Calculated properties

- Hf2ZrCu6 (P6/mmm): DFT-r2SCAN Hf 5d PDOS at EF (states/eV/Hf atom) 0.79, Zr 4d PDOS at EF (states/eV/Zr atom) 0.82, Cu 3d PDOS at EF (states/eV/Cu atom) 0.072
- SrPd3B (I4mm): DFT-r2SCAN Sr 4d PDOS at EF (states/eV/Sr atom) 0.21, Pd 4d PDOS at EF (states/eV/Pd atom) 0.17, B 2p PDOS at EF (states/eV/B atom) 0.63
- ordered FeSb0.5As1.5 (Pm): DFT-r2SCAN Fe 3d PDOS at EF (states/eV/Fe atom) 0.40, Sb 5s PDOS at EF (states/eV/Sb atom) 0.009, Sb 5p PDOS at EF (states/eV/Sb atom) 0.098, As 4s PDOS at EF (states/eV/As atom) 0.008, As 4p PDOS at EF (states/eV/As atom) 0.093
- La2Ru2Ga2B (C2/m): DFT-r2SCAN La 5d PDOS at EF (states/eV/La atom) 0.79, La 4f PDOS at EF (states/eV/La atom) 0.075, Ru 4d PDOS at EF (states/eV/Ru atom) 0.51, Ga 4s PDOS at EF (states/eV/Ga atom) 0.050, Ga 4p PDOS at EF (states/eV/Ga atom) 0.50, B 2p PDOS at EF (states/eV/B atom) 0.25
- YRh2Si2 (P4/nmm): DFT-r2SCAN Y 4d PDOS at EF (states/eV/Y atom) 0.78, Rh 4d PDOS at EF (states/eV/Rh atom) 0.39, Si 3p PDOS at EF (states/eV/Si atom) 0.38
- CrP2O7 (C2): r²SCAN+U Cr 3d PDOS at EF (states/eV/Cr atom) 0.31, P 3p PDOS at EF (states/eV/P atom) 0.005, O 2p PDOS at EF (states/eV/O atom) 0.049
- Ba4BiAs2 (I-42d): r²SCAN+rVV10 Ba 5d PDOS at EF (states/eV/Ba atom) 0.36, Bi 6s PDOS at EF (states/eV/Bi atom) 0.009, Bi 6p PDOS at EF (states/eV/Bi atom) 2.49, As 4s PDOS at EF (states/eV/As atom) 0.010, As 4p PDOS at EF (states/eV/As atom) 1.66
- Pd5In2Ga (Pbam): DFT-r2SCAN Pd 4d PDOS at EF (states/eV/Pd atom) 0.29, In 5s PDOS at EF (states/eV/In atom) 0.037, In 5p PDOS at EF (states/eV/In atom) 0.46, Ga 4s PDOS at EF (states/eV/Ga atom) 0.086, Ga 4p PDOS at EF (states/eV/Ga atom) 0.24
- Y6Au2Zn (Immm): DFT-r2SCAN Y 4d PDOS at EF (states/eV/Y atom) 0.96, Au 5d PDOS at EF (states/eV/Au atom) 0.064, Zn 3d PDOS at EF (states/eV/Zn atom) 0.011
- BaCu5Au7 (Imm2): DFT-r2SCAN Ba 5d PDOS at EF (states/eV/Ba atom) 0.28, Cu 3d PDOS at EF (states/eV/Cu atom) 0.078, Au 5d PDOS at EF (states/eV/Au atom) 0.058
- Zr8C4N3 (C2/m): DFT-r2SCAN Zr 4d PDOS at EF (states/eV/Zr atom) 0.35, C 2p PDOS at EF (states/eV/C atom) 0.11, N 2p PDOS at EF (states/eV/N atom) 0.088
- PdGa6Ge2 (P-62m): DFT-r2SCAN Pd 4d PDOS at EF (states/eV/Pd atom) 0.18, Ga 4s PDOS at EF (states/eV/Ga atom) 0.16, Ga 4p PDOS at EF (states/eV/Ga atom) 0.21, Ge 4s PDOS at EF (states/eV/Ge atom) 0.071, Ge 4p PDOS at EF (states/eV/Ge atom) 0.35
- Ce2MnN3 (Immm): DFT-r2SCAN Ce 5d PDOS at EF (states/eV/Ce atom) 0.15, Ce 4f PDOS at EF (states/eV/Ce atom) 1.74, Mn 3d PDOS at EF (states/eV/Mn atom) 0.27, N 2p PDOS at EF (states/eV/N atom) 0.023
- Ni3As2 (Ibam): DFT-r2SCAN Ni 3d PDOS at EF (states/eV/Ni atom) 0.46, As 4s PDOS at EF (states/eV/As atom) 0.043, As 4p PDOS at EF (states/eV/As atom) 0.32
- ScRu4Sn3 (I4/mmm): DFT-r2SCAN Sc 3d PDOS at EF (states/eV/Sc atom) 0.16, Ru 4d PDOS at EF (states/eV/Ru atom) 0.24, Sn 5s PDOS at EF (states/eV/Sn atom) 0.009, Sn 5p PDOS at EF (states/eV/Sn atom) 0.066
- MoMnCo2 (Fm-3m): DFT-r2SCAN Mo 4d PDOS at EF (states/eV/Mo atom) 0.53, Mn 3d PDOS at EF (states/eV/Mn atom) 0.22, Co 3d PDOS at EF (states/eV/Co atom) 0.16